Task: estimate the rev-vdW-DF2//r²SCAN+rVV10 result for the reaction [C4H9S]* + HfCl4 → Cl* + [C4H9S]HfCl3 at a full inhibitor layer of butanethiol (bound by BuSH → C4H9S* + ½ H2; 6.1 per nm²) on bare W(110) (1.48 nm² cell) (remark: not checked against measurements; the top may be a constrained point on the way into the layer).
Answer: energy of the transition state with respect to the separated reactants 3.95 eV

Q: What does transition-state theory on r²SCAN+rVV10 give for the reaction Ru(tmm)(CO)3 → Ru(tmm)(CO)2* + CO* (Ru(tmm)(CO)3 = tricarbonyl(trimethylenemethane)ruthenium) at a full inhibitor layer of 1,2-ethanedithiol (bound by ethanedithiol → C2H5S2* + ½ H2; 3.2 per nm²), less one molecule per cell, on bare Ru(0001) (1.57 nm² cell, gas at 10 Pa) (remark: not checked against measurements; an unconfirmed saddle; other bonds change too; the product can fall back, so it assumes a further step that takes 1 s; with estimated vibrations)?
A: The log10(r_net / s⁻¹) per site at 150 °C, competing reactions neglected is -5.8, the log10(r_net / s⁻¹) per site at 250 °C, competing reactions neglected is -4.7 and the log10(r_net / s⁻¹) per site at 350 °C, competing reactions neglected is -3.9.

Q: What does r²SCAN+rVV10 give for the reaction [C4H9S]* + MoCl5 → Cl* + [C4H9S]MoCl4 at a full inhibitor layer of butanethiol (bound by BuSH + OH* → C4H9S* + H2O; 5.8 per nm²) on hydroxylated hexagonal La2O3(0001), with 10.0 OH per nm² (1.20 nm² cell) (remark: not checked against measurements; other bonds change too; the slab has a lower form; the surface has many forms, and lower ones may exist)?
A: The E(adsorbed products) − E(separated reactants) is -1.67 eV and the overall reaction energy, separated reactants to separated products is -0.93 eV.

Q: What does transition-state theory on r²SCAN+rVV10 give for the reaction Ru(PhEt)(Et-chd) → Ru(PhEt)* + Et-chd (Ru(PhEt)(Et-chd) = (1-ethyl-1,4-cyclohexadiene)(ethylbenzene)ruthenium) on amorphous Al2O3 film surface with an areal OH density of 7.2/nm² (1.11 nm² cell, gas at 10 Pa) (remark: this method missed its lab check on sticking probabilities; a lower path may exist; an upper limit; from a constrained structure, not a true saddle; one patch of a glass that a learned potential made; the slab has a lower form; with estimated vibrations)?
A: The log10(r_net / s⁻¹) per site at 150 °C, competing reactions neglected is -19.1 and the log10(r_net / s⁻¹) per site at 250 °C, competing reactions neglected is -15.9.

Q: What does r²SCAN+rVV10 give for a full inhibitor layer of benzoic acid (bound by PhCOOH → C7H5O2* + ½ H2) on TiN (100), bare (1.78 nm² cell, 5.6 molecules per nm²) (remark: its electronic state is in doubt)?
A: The diameter of the largest hole left once the weakest-bound molecule is removed is 0.8 Å, the covered area fraction (van der Waals spheres) is 0.98, the widest opening diameter is 0.6 Å and the mean z_top of the molecules above the surface is 7.9 Å.

Q: What does transition-state theory on optB88-vdW//r²SCAN+rVV10 give for the reaction Hf(NMe2)4 → C8H23HfN4* + H* (by C-H scission, on the surface's metal atoms; Hf(NMe2)4 = tetrakis(dimethylamido)hafnium) at a full inhibitor layer of aniline (bound by aniline → C6H6N* + ½ H2; 3.9 per nm²) on bare cubic-phase TaN(100) with a distortion (1.54 nm² cell, gas at 10 Pa) (remark: not checked against measurements; from a constrained structure, not a true saddle; its electronic state is in doubt; the ideal slab's distortion is peculiar to this cell; with estimated vibrations)?
A: The Arrhenius activation energy referenced to the adsorbed state at 250 °C is 2.56 eV, the common logarithm of the forward reaction rate coefficient (per second, from the adsorbed state) at 250 °C is -18.1 and the log10 of the fraction of impinging molecules that react at 250 °C is -28.9.

Task: estimate the optB88-vdW//r²SCAN+rVV10 result for the reaction AlMe2(OiPr) → AlMe(OiPr)* + Me* (AlMe2(OiPr) = isopropoxodimethylaluminium) on amorphous RuO2 film on Ru(0001) bearing 3.8 OH/nm² (model of the native oxide on Ru) (1.57 nm² cell) (remark: r2SCAN+rVV10 missed its lab check on barriers; a higher saddle may lie on the way; a structure isn't fully relaxed; its electronic state is in doubt; one patch of a glass that a learned potential made; the reference surface relaxed to a lower form).
Answer: energy of the transition state with respect to the separated reactants -2.82 eV

Q: What does HSE06-D3(BJ)//r²SCAN+rVV10 give for (cyclopentadienyl)tris(dimethylamido)hafnium adsorbed on a full inhibitor layer of octylphosphonic acid (bound by OctPO3H2 + OH* → PC8H18O3* + H2O; 4.1 per nm²), less one molecule per cell, on amorphous SiO2 film surface with an areal OH density of 4.1/nm² (1.45 nm² cell) (remark: not checked against measurements; one patch of a glass that a learned potential made; the reference layer relaxed to a lower form; the slab has a lower form)?
A: The molecular E_ads, negative for exothermic adsorption is -0.80 eV.

Q: What does rev-vdW-DF2//r²SCAN+rVV10 give for the reaction Hf(NMe2)4 → Hf(NMe2)3* + NMe2* (with further changes of bonds; Hf(NMe2)4 = tetrakis(dimethylamido)hafnium) on unpassivated (010)-oriented NiSi (Pnma axes, with b the smallest lattice constant) (1.13 nm² cell) (remark: not checked against measurements; other bonds change too; the slab has a lower form)?
A: The E(adsorbed products) − E(separated reactants) is -3.29 eV.

Q: What does transition-state theory on ωB97M-V//r²SCAN+rVV10 give for the reaction [C4H9S]* + HfCpCl3 → Cl* + [C4H9S]Hf(C5H5)Cl2 (HfCpCl3 = trichloro(cyclopentadienyl)hafnium) at a full inhibitor layer of butanethiol (bound by BuSH + OH* → C4H9S* + H2O; 3.3 per nm²) on amorphous HfO2 film surface with an areal OH density of 6.7/nm² (1.19 nm² cell, gas at 10 Pa) (remark: not checked against measurements; in the adsorbed product the ligand only bridges to the surface; one patch of a glass that a learned potential made; with estimated vibrations)?
A: The k_B T² d ln k_des/dT for the gaseous product at 250 °C is 1.09 eV and the log10 of the desorption rate constant of the gaseous product in s⁻¹ at 250 °C is 9.4.

Q: What does rev-vdW-DF2//r²SCAN+rVV10 give for the reaction [C2H5O]* + HfCl4 → Cl* + [C2H5O]HfCl3 at a full inhibitor layer of ethanol (bound by EtOH + OH* → C2H5O* + H2O; 3.4 per nm²) on a-MoO3 surface (4.1 OH nm⁻²) representing the native oxide of molybdenum (1.46 nm² cell) (remark: not checked against measurements; from a constrained structure, not a true saddle; one patch of a glass that a learned potential made)?
A: The energy of the transition state with respect to the separated reactants is -0.44 eV and the activation barrier from the adsorbed state is 0.99 eV.

Q: What does ωB97M-V//r²SCAN+rVV10 give for H2 adsorbed on amorphous TiO2 slab with a surface OH density of 4.1 nm⁻² after a single ligand exchange between (NtBu)2(NMe2)2Mo and O-H* giving O-Mo(NtBu)2(NMe2)* and Me2NH (1.46 nm² cell) (remark: not checked against measurements; one patch of a glass that a learned potential made; the precursor's own reaction is doubtful)?
A: The molecular E_ads, negative for exothermic adsorption is -0.22 eV.

Q: What does transition-state theory on r²SCAN+rVV10 give for the reaction [C4H9S]* + HfCl4 → Cl* + [C4H9S]HfCl3* at a full inhibitor layer of butanethiol (bound by BuSH + OH* → C4H9S* + H2O; 5.5 per nm²) on hydroxylated w-ZnO(0001) with 5.6 bridging OH nm⁻² (1.44 nm² cell, gas at 10 Pa) (remark: not checked against measurements; from a constrained structure, not a true saddle; the polar slab has an unscreened field; the top may be a constrained point on the way into the layer; the top of the way in, as none of the reaction's own was located; with estimated vibrations)?
A: The Arrhenius activation energy referenced to the adsorbed state at 250 °C is 2.11 eV, the log10(A / s⁻¹) for the reaction from the adsorbed state at 250 °C is 11.7, the common logarithm of the forward reaction rate coefficient (per second, from the adsorbed state) at 250 °C is -8.6 and the log10 of the one-way (forward) rate per site in s⁻¹ at 250 °C, with no reverse reaction is -18.9.

Task: estimate the transition-state theory on ωB97M-V//r²SCAN+rVV10 result for the reaction MoOCl3* + H2 → MoHCl3(OH)* on amorphous Ta2O5 with 4.7 OH per nm² plus the O-MoOCl3* groups left by O-H* + MoOCl4 → O-MoOCl3* + HCl (1.27 nm² cell, gas at 10 Pa) (remark: not checked against measurements; one patch of a glass that a learned potential made; the precursor's own reaction is doubtful; the product can fall back, so it assumes a further step that takes 1 s; the slab has a lower form; with estimated vibrations).
Answer: log10(r_net / s⁻¹) per site at 150 °C, competing reactions neglected -22.0, log10(r_net / s⁻¹) per site at 250 °C, competing reactions neglected -17.4, log10(r_net / s⁻¹) per site at 350 °C, competing reactions neglected -15.8 and log10(r_net / s⁻¹) per site at 450 °C, competing reactions neglected -15.2

Task: estimate the HSE06-D3(BJ)//r²SCAN+rVV10 result for the reaction [C4H10O3P]* + Ru(tmm)(CO)3 → [C4H10O3P]Ru(tmm)(CO)2* + CO (Ru(tmm)(CO)3 = tricarbonyl(trimethylenemethane)ruthenium) at a full inhibitor layer of butylphosphonic acid (bound by BuPO3H2 → PC4H10O3* + H*; 2.8 per nm²) on wurtzite CoO(0001) with 5.7 bridging OH per nm² (a model of cobalt's native oxide) (1.40 nm² cell) (remark: not checked against measurements).
Answer: E(adsorbed products) − E(separated reactants) 0.89 eV and overall reaction energy, separated reactants to separated products 0.80 eV

Task: estimate the optB88-vdW//r²SCAN+rVV10 result for an inhibitor layer of aniline (bound by aniline → C6H6N* + H*) on bare CoSi2(111), ending in a Si-Co-Si trilayer (1.10 nm² cell) (remark: r2SCAN+rVV10 missed its lab check on layers' densities and losses).
Answer: number of molecules per unit area at saturation (until sites run out or further molecules gain over 0.6 eV less than the first) 4.6 molecules per nm²

Q: What does transition-state theory on r²SCAN+rVV10 give for the reaction O-[C6H11]* + HfCl4 → O-HfCl3* + [C6H11]Cl at a full inhibitor layer of 3-hexyne (bound by hexyne + H* → C6H11*; 2.8 per nm²) on Cu2O(100) with 5.6 bridging OH per nm² (a model of copper's native oxide) (1.43 nm² cell, gas at 10 Pa) (remark: not checked against measurements; a higher saddle may lie on the way; an unconfirmed saddle; with estimated vibrations)?
A: The common logarithm of the forward reaction rate coefficient (per second, from the adsorbed state) at 250 °C is -16.3.

Task: estimate the transition-state theory on rev-vdW-DF2//r²SCAN+rVV10 result for the reaction MoCl5 → MoCl4* + Cl* at a full inhibitor layer of acetic acid (bound by AcOH + OH* → C2H3O2* + H2O; 3.4 per nm²) on amorphous WO3 with 4.1 OH per nm² (a model of tungsten's native oxide) (1.46 nm² cell, gas at 10 Pa) (remark: not checked against measurements; one patch of a glass that a learned potential made; with estimated vibrations).
Answer: Arrhenius activation energy referenced to the adsorbed state at 400 °C 0.52 eV, common logarithm of the forward reaction rate coefficient (per second, from the adsorbed state) at 400 °C 9.3, log10 of the back-reaction rate constant in s⁻¹ at 400 °C 6.9 and log10 of the one-way (forward) rate per site in s⁻¹ at 400 °C, with no reverse reaction 1.5

Task: estimate the rev-vdW-DF2//r²SCAN+rVV10 result for bis(acetylacetonato)dicarbonylruthenium adsorbed on a full inhibitor layer of aniline (bound by aniline → C6H6N* + ½ H2; 5.4 per nm²) on bare Cu(111) slab (1.48 nm² cell) (remark: not checked against measurements).
Answer: molecular E_ads, negative for exothermic adsorption -0.46 eV

Task: estimate the transition-state theory on r²SCAN+rVV10 result for tricarbonyl(trimethylenemethane)ruthenium adsorbed on Ge(100)-(2×1), with one H on each dimer atom (1.28 nm² cell, gas at 10 Pa) (remark: not checked against measurements).
Answer: base-10 logarithm of the equilibrium fractional coverage of the intact adsorbate at 250 °C, without reactions -9.6

Task: estimate the HSE06-D3(BJ)//r²SCAN+rVV10 result for tricarbonyl(trimethylenemethane)ruthenium adsorbed on a full inhibitor layer of phenol (bound by phenol → C6H5O* + H*; 1.7 per nm²) on amorphous Si3N4 surface with 4.3 NH2 nm⁻² and 4.3 NH nm⁻² (1.16 nm² cell) (remark: not checked against measurements; one patch of a glass that a learned potential made; the slab has a lower form).
Answer: molecular E_ads, negative for exothermic adsorption -0.84 eV

Q: What does transition-state theory on HSE06-D3(BJ)//r²SCAN+rVV10 give for the reaction Si-H* + Ru(PhEt)(Et-chd) → Si-Ru(Et-chd)(PhEt·H)* (Ru(PhEt)(Et-chd) = (1-ethyl-1,4-cyclohexadiene)(ethylbenzene)ruthenium) on 4H-SiC(0001), with one H on each top Si atom (0.98 nm² cell, gas at 10 Pa) (remark: r2SCAN+rVV10 missed its lab check on sticking probabilities; a higher saddle may lie on the way; a lower path may exist; crowded by its periodic images; on the hexagonally stacked one of this polytype's two terraces; the product can fall back, so it assumes a further step that takes 1 s; with estimated vibrations)?
A: The log10(r_net / s⁻¹) per site at 150 °C, competing reactions neglected is -31.0, the log10(r_net / s⁻¹) per site at 250 °C, competing reactions neglected is -27.6, the log10(r_net / s⁻¹) per site at 350 °C, competing reactions neglected is -25.3 and the log10(r_net / s⁻¹) per site at 450 °C, competing reactions neglected is -23.6.

Task: estimate the transition-state theory on optB88-vdW//r²SCAN+rVV10 result for the reaction Ru(acac)2(CO)2 → Ru(acac)2(CO)* + CO* (Ru(acac)2(CO)2 = bis(acetylacetonato)dicarbonylruthenium) on bare Co(0001) slab (1.47 nm² cell, gas at 10 Pa) (remark: r2SCAN+rVV10 missed its lab check on sticking probabilities; crowded by its periodic images; the adsorbed molecule has a nearly broken bond; with estimated vibrations).
Answer: log10(r_net / s⁻¹) per site at 150 °C, competing reactions neglected 4.1, log10(r_net / s⁻¹) per site at 250 °C, competing reactions neglected 4.1, log10(r_net / s⁻¹) per site at 350 °C, competing reactions neglected 4.0 and log10(r_net / s⁻¹) per site at 450 °C, competing reactions neglected 3.6

Task: estimate the HSE06-D3(BJ)//r²SCAN+rVV10 result for the reaction N-H* + MoCl5 → N-MoCl4* + HCl on (2×1)-reconstructed Si(100) with each dimer capped by one NH2 and one H (NH2 groups all on the same side of the row) (1.18 nm² cell) (remark: r2SCAN+rVV10 missed its lab check on barriers; a higher saddle may lie on the way; includes a rearrangement of the surface; the adsorbed molecule has a nearly broken bond; the saddle covers only part of the step; the saddle may be that of another motion).
Answer: activation barrier from the adsorbed state 1.79 eV

Q: What does optB88-vdW//r²SCAN+rVV10 give for MoCl5 adsorbed on a full inhibitor layer of butanethiol (bound by BuSH → C4H9S* + ½ H2; 6.5 per nm²), less one molecule per cell, on NiAl (110), bare (0.92 nm² cell) (remark: not checked against measurements; the adsorbed precursor is ionized, so this holds only at about one per cell; the reference layer relaxed to a lower form)?
A: The molecular E_ads, negative for exothermic adsorption is -1.61 eV.

Q: What does transition-state theory on rev-vdW-DF2//r²SCAN+rVV10 give for tricarbonyl(trimethylenemethane)ruthenium adsorbed on a full inhibitor layer of bis(dimethylamino)dimethylsilane (bound by SiMe2(NMe2)2 → SiC4H12N* + C2H6N*; 1.3 per nm²) on bare TiSi2(001) in the C54 phase (1.57 nm² cell) (remark: not checked against measurements; the adsorbed molecule has taken so much charge that it has all but reacted; the slab has a lower form; with estimated vibrations)?
A: The Arrhenius E_des for intact molecular desorption at 250 °C is 1.35 eV, the log10 k_des (k_des in s⁻¹) for desorption of the intact molecule at 150 °C is 3.1, the log10 k_des (k_des in s⁻¹) for desorption of the intact molecule at 250 °C is 6.2 and the log10 k_des (k_des in s⁻¹) for desorption of the intact molecule at 350 °C is 8.3.

Q: What does transition-state theory on r²SCAN+rVV10 give for the reaction Ru(EtCp)(dmpd) → C14H19Ru* + H* (by C-H scission; Ru(EtCp)(dmpd) = (2,4-dimethylpentadienyl)(ethylcyclopentadienyl)ruthenium) on bare Mo(110) (1.12 nm² cell, gas at 10 Pa) (remark: this method missed its lab check on sticking probabilities; a lower path may exist; assumes that the H is carried off; crowded by its periodic images; the adsorbed molecule has a nearly broken bond)?
A: The log10(r_net / s⁻¹) per site at 150 °C, competing reactions neglected is 4.1, the log10(r_net / s⁻¹) per site at 250 °C, competing reactions neglected is 4.1, the log10(r_net / s⁻¹) per site at 350 °C, competing reactions neglected is 4.1 and the log10(r_net / s⁻¹) per site at 450 °C, competing reactions neglected is 4.1.